First-principles data

DFT-r2SCAN run on ZnMo3Se4 in P1 finished: volume = 20.2 Å3/atom